First-principles data

* LaRh2B2O (space group I4/mmm), +4.5% shear strain between [110] and [001]: r2SCAN+SOC DOS near EF (about ±0.2 eV) 0.335 states/eV per atom, strain energy per atom 7.385 meV/atom, σ_shear 4.136 GPa